Cu2IrBr6 [R-3, #148] by rVV10 → net moment 0.1 μB/atom
RhPt2Zn [R-3m], (11-20) surface, 9.6 Å film by hybrid DFT (HSE06) → net moment 0.4 μB/atom
Pb2RuBiO6, slab cut parallel to the (001) plane, ~8 Å thick, indexed on the ordered crystal's axes, outermost Pb replaced by Ba by hybrid DFT (HSE06) → net moment 0.3 μB/atom
WCo5 [Pm, #6] by DFT (PBEsol) (remark: doubtful: it relaxed to a cell whose proportions differ from the given one's by over 8%) → net moment 0.8 μB/atom
CoAg3Al3 [R3m, #160] by DFT (r2SCAN) → net moment 0.2 μB/atom
nickel diphosphate [C2/m, #12], (110) facet, 9.9 Å thick film by r²SCAN+rVV10 (remark: not the ground state) → net moment 0.4 μB/atom
ZrVSnSe6 [Cm, #8] by DFT-LDA → net moment 0.1 μB/atom
WCoGe [P-62m], (10-10) surface, 15.6 Å film by DFT (PBEsol) → net moment 0.3 μB/atom
Co6BSiGe [P-6, #174] by DFT (PBEsol) → net moment 0.5 μB/atom
Nb5Mo4Fe [P4/mmm, #123] by HISS → net moment 0.1 μB/atom
Fe2Ir [C2/m, #12], (001) facet, 5.8 Å thick film by DFT (r2SCAN) → net moment 2.4 μB/atom
Ca2MnI6 [R-3], sheet, 1 layer by hybrid DFT (HSE06) → net moment 0.6 μB/atom
CoPtZn2 [Fm-3m, #225], (110) facet, 8.3 Å thick film by HSE03 → net moment 0.4 μB/atom
FeIr2Rh [I4/mmm, #139], (100) facet, 5.7 Å thick film by DFT (r2SCAN) → net moment 1.0 μB/atom
V4AlSe8 [F-43m, #216], (001) facet, 5.0 Å thick film by DFT (PBEsol) → net moment 0.2 μB/atom
MnNi3Ga2 [P-3m1, #164], (10-10) facet, 10.5 Å thick film by DFT-LDA → net moment 0.7 μB/atom
TiMn2O6 [P-31m], (10-10) surface, 8.3 Å film by DFT (PBEsol) (remark: not the ground state) → net moment 0.7 μB/atom
MoRu6, (001) film, about 12 Å thick ({210} on the underlying cubic axes), with Co for the outermost Ru by N12 → net moment 0.2 μB/atom
Rh3Ni [I4/mmm], (100) surface, 7.4 Å film by DFT (r2SCAN) → net moment 0.7 μB/atom
NbMo2Al8, slab cut parallel to the (100) plane, ~14 Å thick, indexed on the ordered crystal's axes, outermost Al replaced by Co by DFT (r2SCAN) (remark: doubtful: the cell isn't fully relaxed) → net moment 0.2 μB/atom
ZrVTe4 [P2/m], sheet, 1 layer by r²SCAN+D3(BJ) → net moment 0.3 μB/atom
LaFe2AlO6 [Imm2, #44], (100) facet, 11.1 Å thick film by DFT (r2SCAN) → net moment 1.0 μB/atom
Co5Pd [P4/mmm, #123] by MS-B86bl → net moment 1.5 μB/atom
ruthenium triiodide [P-31m, #162], nanosheet, 1-layer slab by rVV10 → net moment 0.2 μB/atom